First-principles data

NH2/α-cristobalite SiO2(101) with 4.9 OCH3 nm⁻², coverage 0.61 per nm², reacted: split into CH4N (with CH3 from the surface, unbound) and H (on O), 1 N-H bond opened by r2SCAN+rVV10 (remark: not checked against measurements; other products may be lower) → reactive adsorption energy relative to the gas-phase molecule (negative = exothermic) -1.10 eV
SiHMe3 adsorbed on bare bixbyite Y2O3(111), coverage 0.52 per nm², reacted: split into SiC3H9 (on O) and H (on Y), 1 Si-H bond opened by ωB97M-V//r2SCAN+rVV10 (remark: not checked against measurements; other products may be lower) → reactive adsorption energy relative to the gas-phase molecule (negative = exothermic) -2.32 eV
GaMe3 adsorbed on InP(100)-(2×2), ending in P dimers with one H each, coverage 0.72 per nm², reacted: split into GaC2H6 (on P) and CH3 (on P), 1 Ga-C bond opened by RPBE-D3//r2SCAN+rVV10 (remark: not checked against measurements; other products may be lower) → reactive adsorption energy relative to the gas-phase molecule (negative = exothermic) -1.78 eV
NH2 on unterminated Ge(111)-(2×2) adatom/rest-atom surface, coverage 0.60 per nm², reacted: its N on 2 Ge, inserted into a surface bond, and in the surface 1 Ge-Ge bond opened by HSE06-D3//r2SCAN+rVV10 (remark: the same calculation in r2SCAN+rVV10 missed its lab check; other products may be lower) → reactive adsorption energy relative to the gas-phase molecule (negative = exothermic) -3.06 eV
O3 adsorbed on β-Si3N4(10-10) with 4.5 NH2 and 4.5 NH per nm², coverage 0.76 per nm², reacted: split into NOH2 (with NH2 from the surface, unbound) and O2 (on Si), 1 O-O bond opened by RPBE-D3//r2SCAN+rVV10 (remark: not checked against measurements; other products may be lower) → reactive adsorption energy relative to the gas-phase molecule (negative = exothermic) -1.16 eV
PH3 adsorbed on GaN(0001), with three Cl for every four top Ga atoms, coverage 0.95 per nm², reacted: its P on 1 Ga, Cl came loose from the slab, and in the surface 6 Ga-Cl bonds opened and 2 Ga-Cl bonds formed by RPBE-D3//r2SCAN+rVV10 (remark: not checked against measurements; the slab has an unscreened polarization field; other products may be lower) → reactive adsorption energy relative to the gas-phase molecule (negative = exothermic) -0.49 eV
SiMe3Cl adsorbed on AlN(0001), with three F for every four top Al atoms, coverage 1.00 per nm², reacted: split into SiC3H9 (on F) and Cl (on Al), 1 Si-Cl bond opened by ωB97M-V//r2SCAN+rVV10 (remark: not checked against measurements; the slab has an unscreened polarization field; other products may be lower) → reactive adsorption energy relative to the gas-phase molecule (negative = exothermic) -2.06 eV
Hf(NEtMe)4 adsorbed on hydroxylated β-Ga2O3(010), with 5.8 terminal OH and 5.8 bridging OH per nm², coverage 0.49 per nm², reacted: HfC12H34N4 (with H2 from the surface, on O) by RPBE-D3//r2SCAN+rVV10 (remark: not checked against measurements; other products may be lower) → reactive adsorption energy relative to the gas-phase molecule (negative = exothermic) -2.78 eV